First-principles data

Crystal	Case	Functional	Remark	Result
nonpolar o-phase (Pbcn) Hf0.5Zr0.5O2 (100) film with 6 layers of metal ions and vacuum on both sides	indexed on a 4.9 × 5.7 × 5.2 Å cell, Hf and Zr in alternate planes, at -3% biaxial strain, bare	r2SCAN+rVV10	not checked against measurements; it may have no barrier to the lower form; only metastable	spacing between cation layers 1 and 2 (counted from the face with the higher vacuum level) 2.709 Å; spacing between cation layers 2 and 3 (counted from the face with the higher vacuum level) 2.523 Å; spacing between cation layers 3 and 4 (counted from the face with the higher vacuum level) 2.528 Å; spacing between cation layers 4 and 5 (counted from the face with the higher vacuum level) 2.634 Å; spacing between cation layers 5 and 6 (counted from the face with the higher vacuum level) 2.224 Å
m-ZrO2 (001) slab in vacuum (P21/c, 6 cation layers)	with 3 H2O taken up on each face per 27 Å² cell	r2SCAN+rVV10	not checked against measurements	spacing between cation layers 1 and 2 (counted from the surface, mean of both faces) 2.572 Å; spacing between cation layers 2 and 3 (counted from the surface, mean of both faces) 2.584 Å; spacing between cation layers 3 and 4 (counted from the surface, mean of both faces) 2.597 Å